Calculated properties

Compound, System, Functional, Remark, Result
clean copper (111) surface, "reaction HfCl4 → HfCl3* + Cl* at a full inhibitor layer of benzoic acid (bound by PhCOOH → C7H5O2* + ½ H2; 5.4 per nm²), 1.48 nm² periodic slab, gas held at 10 Pa", transition-state theory on rev-vdW-DF2//r2SCAN+rVV10, "not checked against measurements; an inhibitor lifts off the surface, over an unknown barrier; from a constrained structure, not a true saddle; includes a rearrangement of the surface; the inhibitors move aside, over an unknown barrier; the top may be a constrained point on the way into the layer; with estimated vibrations", "lg(k/s⁻¹) for the reaction starting from the adsorbed state, 250 °C -5.1"
amorphous HfO2 bearing 6.7 fluorine atoms per square nanometer, "reaction MoO2Cl2 → MoO2Cl* + Cl* at a full inhibitor layer of (dimethylamino)trimethylsilane (bound by SiMe3(NMe2) + F* → C2H6N* + SiC3H9F; 2.5 per nm²), 1.19 nm² periodic slab, gas held at 10 Pa", transition-state theory on rev-vdW-DF2//r2SCAN+rVV10, "not checked against measurements; from a constrained structure, not a true saddle; one patch of a glass that a learned potential made; the slab has a lower form; with estimated vibrations", "lg(k/s⁻¹) for the reaction starting from the adsorbed state, 400 °C 8.9"
a-SiO2 with an OH site density of 4.1 sites/nm², "reaction [C7H5O2]* + Ru(EtCp)2 → EtCp* + [C7H5O2]Ru(EtCp) (Ru(EtCp)2 = bis(ethylcyclopentadienyl)ruthenium) at a full inhibitor layer of benzoic acid (bound by PhCOOH + OH* → C7H5O2* + H2O; 3.4 per nm²), 1.45 nm² periodic slab, gas held at 10 Pa", transition-state theory on HSE06-D3(BJ)//r2SCAN+rVV10, "not checked against measurements; from a constrained structure, not a true saddle; one patch of a glass that a learned potential made; the slab has a lower form; with estimated vibrations", "lg(k/s⁻¹) for the reaction starting from the adsorbed state, 250 °C -45.1; log10 of the reaction probability at 250 °C -56.3"
clean tungsten (110) surface, "reaction Hf(NMe2)4 → Hf(NMe2)3* + NMe2* (Hf(NMe2)4 = tetrakis(dimethylamido)hafnium) at a full inhibitor layer of hexanethiol (bound by HexSH → C6H13S* + ½ H2; 6.1 per nm²), 1.48 nm² periodic slab, gas held at 10 Pa", transition-state theory on r2SCAN+rVV10, "not checked against measurements; from a constrained structure, not a true saddle; the inhibitors move aside, over an unknown barrier; with estimated vibrations", "lg(k/s⁻¹) for the reaction starting from the adsorbed state, 250 °C -112.5"
bare Ru(0001), "reaction Hf(NMe2)4 → C8H23HfN4* + H* (by C-H scission; Hf(NMe2)4 = tetrakis(dimethylamido)hafnium) at a full inhibitor layer of 1,2-ethanedithiol (bound by ethanedithiol → C2H5S2* + ½ H2; 3.2 per nm²), less one molecule per cell,, 1.57 nm² cell, gas at 10 Pa", transition-state theory on optB88-vdW//r2SCAN+rVV10, not checked against measurements; with estimated vibrations, "lg(k/s⁻¹) for the reaction starting from the adsorbed state, 250 °C 1.1"
bare TiN(100) slab, "reaction MoF6 → MoF5* + F* at a full inhibitor layer of acetylacetone (enol) (bound by Hacac → C5H7O2* + ½ H2; 3.4 per nm²), 1.78 nm² periodic slab, gas held at 10 Pa", transition-state theory on rev-vdW-DF2//r2SCAN+rVV10, "not checked against measurements; each molecule is taken to wait as the bound ion; from a constrained structure, not a true saddle; its electronic state is in doubt; the adsorbed precursor is ionized, so this holds only at about one per cell; the top may be a constrained point on the way into the layer; with estimated vibrations", "lg(k/s⁻¹) for the reaction starting from the adsorbed state, 400 °C -2.7"